Relaxed structures from a DFT study of CH3CH2C adsorbed on Al/Cu-terminated θ-CuAl2(101)

They can include metastable forms and reference structures, such as a clean host or a free molecule. Learned potentials proposed many of the starting structures, and made any amorphous part.

A slab (Al48C3Cu24H5), relaxed in rev-vdW-DF2 with the first 30 atoms held:
80
Lattice="12.0884 0 0 -3.0221 11.6434 0 0 0 22.5" pbc="T T F"
Al 3.979 2.763 6
Al 10.023 2.763 6
Al 0.957 6.644 6
Al 7.001 6.644 6
Al -2.065 10.525 6
Al 3.979 10.525 6
Cu 0 1.254 6.348
Cu 6.044 1.254 6.348
Cu 3.022 5.135 6.348
Cu 9.066 5.135 6.348
Cu 0 9.016 6.348
Cu 6.044 9.016 6.348
Al 0.957 3.626 6.696
Al 7.001 3.626 6.696
Al 3.979 7.507 6.696
Al 10.023 7.507 6.696
Al 0.957 11.388 6.696
Al 7.001 11.388 6.696
Al 2.065 1.235 7.896
Al 8.11 1.235 7.896
Al -0.957 5.116 7.896
Al 5.088 5.116 7.896
Al 2.065 8.997 7.896
Al 8.11 8.997 7.896
Cu 3.022 3.607 8.244
Cu 9.066 3.607 8.244
Cu 0 7.488 8.244
Cu 6.044 7.488 8.244
Cu 3.022 11.369 8.244
Cu 9.066 11.369 8.244
Al 5.071 2.087 8.572
Al 11.116 2.091 8.578
Al 2.066 5.973 8.613
Al 8.09 5.966 8.596
Al -0.962 9.842 8.591
Al 5.074 9.86 8.559
Al 0.962 3.571 9.74
Al 7.015 3.559 9.743
Al 0.965 11.349 9.735
Al 10.046 7.435 9.758
Al 4.005 7.466 9.787
Al 7.011 11.339 9.751
Cu 3.006 2.042 10.138
Cu 9.061 2.048 10.135
Cu 3.011 9.811 10.141
Cu 9.061 9.808 10.149
Cu 0.035 5.941 10.19
Cu 6.031 5.93 10.178
Al 0.957 0.516 10.504
Al 7.009 0.519 10.485
Al 3.965 4.367 10.457
Al 10.027 4.384 10.507
Al 7.023 8.247 10.521
Al 0.968 8.287 10.47
Al 5.091 9.831 11.549
Al -0.973 9.779 11.649
Al 5.043 1.986 11.652
Al 11.074 1.989 11.67
Al 8.069 5.881 11.676
Al 1.971 5.728 11.846
Cu 9.099 0.44 12.028
Cu 3.025 0.451 12.027
Cu -0.041 4.271 12.042
Cu 6.114 4.25 12.005
Cu 9.109 8.198 12.026
Cu 3.054 8.317 12.059
Al 1.68 2.559 12.333
Al 7.732 10.306 12.346
Al 1.705 10.385 12.319
Al 7.743 2.503 12.355
Al 4.708 6.225 12.361
Al -1.353 6.399 12.352
C 3.01 6.733 13.212
C 2.698 6.82 14.689
H 1.666 7.197 14.827
H 2.706 5.804 15.129
H 3.637 8.743 15.093
H 4.697 7.343 15.383
C 3.662 7.711 15.478
H 3.403 7.731 16.547

A slab (Al48C3Cu24H5), relaxed in rev-vdW-DF2 with the first 30 atoms held:
80
Lattice="12.0884 0 0 -3.0221 11.6434 0 0 0 22.5" pbc="T T F"
Al 3.979 2.763 6
Al 10.023 2.763 6
Al 0.957 6.644 6
Al 7.001 6.644 6
Al -2.065 10.525 6
Al 3.979 10.525 6
Cu 0 1.254 6.348
Cu 6.044 1.254 6.348
Cu 3.022 5.135 6.348
Cu 9.066 5.135 6.348
Cu 0 9.016 6.348
Cu 6.044 9.016 6.348
Al 0.957 3.626 6.696
Al 7.001 3.626 6.696
Al 3.979 7.507 6.696
Al 10.023 7.507 6.696
Al 0.957 11.388 6.696
Al 7.001 11.388 6.696
Al 2.065 1.235 7.896
Al 8.11 1.235 7.896
Al -0.957 5.116 7.896
Al 5.088 5.116 7.896
Al 2.065 8.997 7.896
Al 8.11 8.997 7.896
Cu 3.022 3.607 8.244
Cu 9.066 3.607 8.244
Cu 0 7.488 8.244
Cu 6.044 7.488 8.244
Cu 3.022 11.369 8.244
Cu 9.066 11.369 8.244
Al 5.077 2.072 8.619
Al 11.095 2.083 8.59
Al 2.038 5.965 8.573
Al 8.098 5.974 8.578
Al -0.992 9.827 8.572
Al 5.084 9.85 8.588
Al 0.956 3.569 9.745
Al 6.98 3.581 9.737
Al 3.986 7.433 9.726
Al 0.922 11.31 9.669
Al 10.033 7.443 9.76
Al 7.023 11.326 9.752
Cu 8.976 2.006 10.148
Cu 3.012 2.06 10.138
Cu -0.016 5.928 10.14
Cu 6.051 5.947 10.144
Cu 3.037 9.771 10.081
Cu 9.082 9.82 10.167
Al 3.967 4.472 10.45
Al 1.004 0.489 10.531
Al 10.043 4.386 10.476
Al 0.983 8.25 10.485
Al 7.043 8.273 10.494
Al 6.791 0.434 10.913
Al 11.108 2.006 11.629
Al 5.072 9.714 11.646
Al 2.015 5.882 11.652
Al 8.098 5.91 11.661
Al -0.942 9.78 11.667
Al 4.837 2.339 11.867
Cu 3.121 0.448 12.037
Cu 9.093 0.444 12.011
Cu 0.022 4.319 12.021
Cu 6.098 4.39 12.047
Cu 3.046 8.185 12.015
Cu 9.124 8.201 12.039
Al 1.791 10.304 12.206
Al 1.685 2.566 12.332
Al 8.1 2.984 12.294
Al 4.703 6.442 12.336
Al -1.3 6.436 12.354
Al 7.718 10.294 12.351
C 5.42 0.574 12.527
C 5.958 0.622 13.982
H 6.787 1.355 14.053
H 3.405 11.296 14.253
H 4.506 1.994 14.855
H 4.047 0.283 14.981
C 4.901 0.979 15.027
H 5.323 0.944 16.042

A slab (Al48C3Cu24H5), relaxed in rev-vdW-DF2 with the first 30 atoms held:
80
Lattice="12.0884 0 0 -3.0221 11.6434 0 0 0 22.5" pbc="T T F"
Al 3.979 2.763 6
Al 10.023 2.763 6
Al 0.957 6.644 6
Al 7.001 6.644 6
Al -2.065 10.525 6
Al 3.979 10.525 6
Cu 0 1.254 6.348
Cu 6.044 1.254 6.348
Cu 3.022 5.135 6.348
Cu 9.066 5.135 6.348
Cu 0 9.016 6.348
Cu 6.044 9.016 6.348
Al 0.957 3.626 6.696
Al 7.001 3.626 6.696
Al 3.979 7.507 6.696
Al 10.023 7.507 6.696
Al 0.957 11.388 6.696
Al 7.001 11.388 6.696
Al 2.065 1.235 7.896
Al 8.11 1.235 7.896
Al -0.957 5.116 7.896
Al 5.088 5.116 7.896
Al 2.065 8.997 7.896
Al 8.11 8.997 7.896
Cu 3.022 3.607 8.244
Cu 9.066 3.607 8.244
Cu 0 7.488 8.244
Cu 6.044 7.488 8.244
Cu 3.022 11.369 8.244
Cu 9.066 11.369 8.244
Al 5.078 2.073 8.618
Al 11.094 2.083 8.59
Al 2.038 5.965 8.573
Al 8.099 5.975 8.578
Al -0.991 9.828 8.572
Al 5.085 9.85 8.588
Al 0.955 3.569 9.745
Al 6.981 3.582 9.736
Al 3.986 7.433 9.725
Al 0.922 11.31 9.67
Al 10.033 7.443 9.761
Al 7.024 11.326 9.752
Cu 8.976 2.006 10.148
Cu 3.012 2.06 10.138
Cu -0.015 5.928 10.14
Cu 6.052 5.948 10.143
Cu 3.038 9.77 10.081
Cu 9.083 9.821 10.168
Al 3.967 4.474 10.449
Al 1.005 0.49 10.531
Al 10.043 4.386 10.477
Al 0.983 8.25 10.486
Al 7.044 8.273 10.494
Al 6.792 0.432 10.911
Al 11.109 2.006 11.628
Al 5.073 9.714 11.646
Al 2.015 5.882 11.653
Al 8.1 5.911 11.659
Al -0.94 9.782 11.668
Al 4.841 2.341 11.86
Cu 9.094 0.443 12.011
Cu 3.126 0.45 12.04
Cu 0.023 4.319 12.021
Cu 6.1 4.392 12.046
Cu 3.047 8.185 12.015
Cu 9.126 8.202 12.039
Al 1.794 10.304 12.207
Al 1.686 2.565 12.332
Al 8.098 2.982 12.294
Al 4.704 6.443 12.336
Al -1.3 6.435 12.355
Al 7.719 10.294 12.351
C 5.421 0.576 12.523
C 5.963 0.628 13.976
H 6.822 1.328 14.03
H 3.372 11.289 14.263
H 4.576 2.076 14.835
H 4.043 0.388 14.984
C 4.926 1.046 15.019
H 5.349 1.006 16.034

A slab (Al48C3Cu24H5), relaxed in rev-vdW-DF2 with the first 30 atoms held:
80
Lattice="12.0884 0 0 -3.0221 11.6434 0 0 0 22.5" pbc="T T F"
Al 3.979 2.763 6
Al 10.023 2.763 6
Al 0.957 6.644 6
Al 7.001 6.644 6
Al -2.065 10.525 6
Al 3.979 10.525 6
Cu 0 1.254 6.348
Cu 6.044 1.254 6.348
Cu 3.022 5.135 6.348
Cu 9.066 5.135 6.348
Cu 0 9.016 6.348
Cu 6.044 9.016 6.348
Al 0.957 3.626 6.696
Al 7.001 3.626 6.696
Al 3.979 7.507 6.696
Al 10.023 7.507 6.696
Al 0.957 11.388 6.696
Al 7.001 11.388 6.696
Al 2.065 1.235 7.896
Al 8.11 1.235 7.896
Al -0.957 5.116 7.896
Al 5.088 5.116 7.896
Al 2.065 8.997 7.896
Al 8.11 8.997 7.896
Cu 3.022 3.607 8.244
Cu 9.066 3.607 8.244
Cu 0 7.488 8.244
Cu 6.044 7.488 8.244
Cu 3.022 11.369 8.244
Cu 9.066 11.369 8.244
Al 5.087 2.093 8.609
Al 11.113 2.085 8.592
Al 2.062 5.96 8.592
Al 8.096 5.978 8.562
Al 5.071 9.85 8.572
Al -0.97 9.854 8.579
Al 3.987 7.47 9.732
Al 0.965 11.335 9.743
Al 7.016 11.32 9.74
Al 0.98 3.553 9.755
Al 7.023 3.583 9.789
Al 10.034 7.457 9.751
Cu -0.004 5.926 10.148
Cu 6.035 5.927 10.143
Cu 3.007 9.806 10.139
Cu 9.064 9.81 10.135
Cu 9.056 2.046 10.171
Cu 3.062 2.061 10.194
Al 0.965 0.5 10.505
Al 6.98 0.49 10.461
Al 3.997 4.402 10.473
Al 10.044 4.367 10.522
Al 0.959 8.278 10.505
Al 7.013 8.278 10.485
Al 2.053 5.897 11.649
Al 8.112 5.948 11.562
Al 5.045 9.747 11.65
Al 11.09 1.998 11.672
Al -1.01 9.754 11.671
Al 4.995 1.873 11.872
Cu 2.99 0.394 12.044
Cu 9.137 0.366 12
Cu 0.044 4.317 12.024
Cu 3.025 8.213 12.027
Cu 9.102 8.202 12.028
Cu 6.077 4.438 12.075
Al 7.745 2.35 12.346
Al 1.657 2.509 12.345
Al -1.327 6.428 12.345
Al 4.741 6.519 12.315
Al 1.684 10.322 12.335
Al 7.745 10.264 12.354
C 6.071 2.856 13.237
H 3.624 2.887 14.669
C 5.805 2.908 14.729
H 4.335 4.517 14.751
H 5.888 1.887 15.147
C 4.439 3.482 15.114
H 6.593 3.5 15.23
H 4.303 3.482 16.206

A slab (Al48C3Cu24H5), relaxed in rev-vdW-DF2 with the first 30 atoms held:
80
Lattice="12.0884 0 0 -3.0221 11.6434 0 0 0 22.5" pbc="T T F"
Al 3.979 2.763 6
Al 10.023 2.763 6
Al 0.957 6.644 6
Al 7.001 6.644 6
Al -2.065 10.525 6
Al 3.979 10.525 6
Cu 0 1.254 6.348
Cu 6.044 1.254 6.348
Cu 3.022 5.135 6.348
Cu 9.066 5.135 6.348
Cu 0 9.016 6.348
Cu 6.044 9.016 6.348
Al 0.957 3.626 6.696
Al 7.001 3.626 6.696
Al 3.979 7.507 6.696
Al 10.023 7.507 6.696
Al 0.957 11.388 6.696
Al 7.001 11.388 6.696
Al 2.065 1.235 7.896
Al 8.11 1.235 7.896
Al -0.957 5.116 7.896
Al 5.088 5.116 7.896
Al 2.065 8.997 7.896
Al 8.11 8.997 7.896
Cu 3.022 3.607 8.244
Cu 9.066 3.607 8.244
Cu 0 7.488 8.244
Cu 6.044 7.488 8.244
Cu 3.022 11.369 8.244
Cu 9.066 11.369 8.244
Al 5.084 2.088 8.588
Al 11.097 2.065 8.572
Al 2.055 5.954 8.619
Al 8.072 5.964 8.59
Al -0.984 9.846 8.573
Al 5.077 9.856 8.578
Al 0.922 3.548 9.669
Al 10.022 7.45 9.745
Al 3.958 7.463 9.736
Al 0.964 11.314 9.726
Al 7.024 3.564 9.752
Al 7.011 11.324 9.76
Cu 3.038 2.008 10.081
Cu -0.009 5.941 10.138
Cu 5.955 5.887 10.148
Cu 3.03 9.829 10.143
Cu 9.051 9.809 10.14
Cu 9.083 2.058 10.168
Al 0.946 8.354 10.45
Al 0.983 0.487 10.486
Al 7.044 0.511 10.494
Al 10.071 4.371 10.531
Al 7.021 8.268 10.476
Al 3.77 4.315 10.907
Al 5.072 1.952 11.646
Al 8.087 5.888 11.629
Al 11.149 2.019 11.667
Al -1.007 9.764 11.652
Al 5.078 9.793 11.66
Al 1.818 6.221 11.863
Cu 3.047 0.422 12.015
Cu 9.126 0.439 12.04
Cu 0.103 4.33 12.04
Cu 6.072 4.324 12.01
Cu 9.089 8.2 12.021
Cu 3.078 8.272 12.046
Al 1.794 2.542 12.206
Al -1.336 6.446 12.333
Al 5.079 6.866 12.294
Al 1.682 10.323 12.336
Al 7.718 2.531 12.351
Al 7.767 10.317 12.354
C 2.402 4.457 12.522
C 2.947 4.505 13.974
H 3.797 5.216 14.032
H 3.391 3.527 14.254
H 1.538 5.926 14.839
H 1.035 4.23 14.989
C 1.908 4.903 15.021
H 2.335 4.869 16.034
